First-principles data

Within HSE06, Nb11W (Immm) is found to have an average DOS within approximately ±0.4 eV of the Fermi level of 1.103 states/eV per atom.
ordered Mg₀.₅Zn₀.₅Se (#122) was studied in PBEsol, where its single-crystal elastic constant C13 equals 48.38 GPa, its single-crystal elastic constant C33 equals 70.20 GPa, its single-crystal elastic constant C44 equals 29.05 GPa, its ν_VRH equals 0.340, its polycrystalline longitudinal sound velocity equals 4.418 km/s and its S-wave velocity of the polycrystalline material equals 2.174 km/s.
A P substitutional on O (P(O)) (next to 2 Ca and 4 Sr) in ordered Sr₀.₇₅Ca₀.₂₅O (#221) (substituted fraction x = 1/16) was studied in r2SCAN, where its computed max. energy gap near E_F equals 2.043 eV and its computed energy gap between occupied and unoccupied states equals 0.413 eV.
Within HSEsol, NaCuZnSnS4 (I-4) is found to have a computed energy band gap of 1.7 eV.
ordered Cs₀.₅Rb₀.₅SbS₂ (#5) was studied in optPBE-vdW (remark: doubtful: it includes the strain energy of another functional's geometry), where its heat of formation equals -0.9 eV per atom.
Within HSE12, a Ta substitutional on Yb (Ta(Yb)) in YbHg₂ intermetallic (#191) (substituted fraction x = 1/12) (remark: doubtful) is found to have an average DOS within approximately ±0.4 eV of the Fermi level of 0.352 states/eV per atom.
Zr5TiZn4 (P4/mmm) was studied in optB88-vdW (remark: doubtful: it includes the strain energy of another functional's geometry), where its heat of formation equals -0.2 eV per atom.
The (1 0 0) surface plane of Au₃GaSn intermetallic (#11) (slab thickness = 10.9 Å) was studied in r2SCAN, where its average nearest-neighbor distance ⟨d_NN⟩ equals 2.702 Å, its slab thickness d between the centres of the outermost atoms equals 9.427 Å and its shortest nearest-neighbor distance equals 2.614 Å.
Within r2SCAN+SOC, a neutral Sn interstitial (Snᵢ) in CuSbSe₃Sn (#11) (supercell size: 24 atoms, reference: pure elements) (remark: doubtful: it includes the strain energy of another functional's geometry) is found to have a formation enthalpy of 1.1 eV.
The (10-10) surface plane of Ca₂YGa₆ intermetallic (#191) (slab thickness = 12.7 Å) was studied in HSE12s, where its work function equals 4.2 eV.
Within HSE06, ordered HMg₀.₅Hg₀.₅OF (#6) (remark: doubtful: it includes the strain energy of another functional's geometry) is found to have an energy relative to the composition-weighted average of HMgOF and HHgOF in their Pmn21 forms of 16.85 meV/atom.
ordered Mg₀.₂Cd₀.₈Se(0 1 0) surface (#8) (slab thickness = 8.6 Å) was studied in HSE06, where its average nearest-neighbor distance ⟨d_NN⟩ equals 2.578 Å, its slab thickness d between the centres of the outermost atoms equals 6.890 Å and its shortest nearest-neighbor distance equals 2.516 Å.
A Se substitutional on N (Se(N)) in C₆Cd₂N₆Ru (#162) (substituted fraction x = 1/18) was studied in r2SCAN+D3(BJ)-ATM (remark: doubtful: the cell isn't fully relaxed), where its energy of substitution equals 3.4 eV.
Within MACE-MPA-0 (machine-learned potential), Sn substituting for Ga (5-fold site) in Ga2O3 (R3m) (1 in 14) is found to have an energy of substitution of 1.8 eV.
An In substitutional on Ag (In(Ag)) in Mo₅Ag₂ intermetallic (#139) (substituted fraction x = 1/10) was studied in MVS (remark: doubtful: the cells may differ in a second way, such as a distortion that only some of them made, so their differences needn't come from the stated change), where its average DOS within approximately ±0.4 eV of the Fermi level equals 0.696 states/eV per atom.
Within HSE06, a neutral missing Co atom (V(Co)) (site 3 of 4) in TaNb₂MoCo₈ intermetallic (#8) (36-atom supercell) (remark: doubtful: the cells may be in different spin or electronic states, so their differences needn't come from the stated change) is found to have a total spin moment per cell of 53.79 μB and a largest local magnetic moment (spin contribution) of 2.258 μB.
The (0 1 0) surface plane of Sc₂Ni₂Zn intermetallic (#71) (slab thickness = 5.1 Å) was studied in r2SCAN, where its work function equals 3.9 eV.
Within PET-OMAD-S (machine-learned potential), the (10-11) surface of TiAg2 (P6/mmm) (6.7 Å film) is found to have a γ_surf of 1.4 J/m^2.
LiAgUF8 (I-4m2) was studied in HISS, where its volume per atom equals 15 Å^3/atom.
The (0 1 0) surface plane of Pd₅Al₆ intermetallic (#12) (slab thickness = 12.6 Å) was studied in r2SCAN, where its average nearest-neighbor distance ⟨d_NN⟩ equals 2.549 Å, its slab thickness d between the centres of the outermost atoms equals 10.51 Å and its shortest nearest-neighbor distance equals 2.519 Å.
A Ru substitutional on Co (Ru(Co)) in lanthanum cobalt carbide (LaCoC₂) (#38) (substituted fraction x = 1/8) was studied in MGGAC, where its average DOS within approximately ±0.4 eV of the Fermi level equals 0.408 states/eV per atom.
A Ga substitutional on Fe (Ga(Fe)) in β-ferrous sulphate (substituted fraction x = 1/8) was studied in HSE06 (remark: doubtful), where its computed max. energy gap near E_F equals 2.524 eV.
Within r2SCAN, the (1 0 0) surface plane of lithium iron oxide (LiFeO₃) (#52) (slab thickness = 4.8 Å) (remark: not the ground state) is found to have a γ_surf of 1.2 J/m^2.
Within HSE06, yttrium copper phosphide (YCu₃P₂) (#2) is found to have an average DOS within approximately ±0.4 eV of the Fermi level of 0.180 states/eV per atom.
Within PBEsol, a neutral missing Ge atom (V(Ge)) in a sheet of GePdSe₄ (supercell size: 36 atoms, reference: pure elements) is found to have a formation enthalpy of 3.2 eV.
Within HSE06, the (1 1 0) surface plane of Ag₆ZnSn₂ intermetallic (#71) (slab thickness = 8.5 Å) (remark: doubtful: it includes the strain energy of another functional's geometry) is found to have a γ_surf of 0.4 J/m^2.
A (101) slab of MgTi₂Ir₂ intermetallic (film thickness ~11 Å, plane indexed on the ordered lattice) was studied in optPBE-vdW, where its average DOS within approximately ±0.2 eV of the Fermi level equals 0.770 states/eV per atom.
Within sX-LDA, the (001) surface of GeSi2 (Pmna) (5.5 Å film, hydrogen-capped) is found to have an electron affinity of 3.3 eV.
A Pb substitutional on Hf (Pb(Hf)) in hafnium gallium nitride (Hf₂GaN) (#166) (substituted fraction x = 1/14) was studied in r2SCAN, where its energy of substitution equals 3.1 eV.
A Si substitutional on C (Si(C)) in CGaMo₂ MAX phase (#194) (substituted fraction x = 1/8) was studied in r2SCAN+D3(BJ)-ATM+SOC, where its average DOS within approximately ±0.4 eV of the Fermi level equals 0.506 states/eV per atom.
Within HSE06, ScZr₅Rh₆ intermetallic (#65) (remark: doubtful: it includes the strain energy of another functional's geometry) is found to have a heat of formation of -1.0 eV per atom.
Within r2SCAN, Ag₃Al₂AuHg₂Sc₈ (#8) is found to have an average bond length from Ag to its 14 closest atoms of 3.170 Å and an average bond length from Au to its 14 closest atoms of 3.180 Å.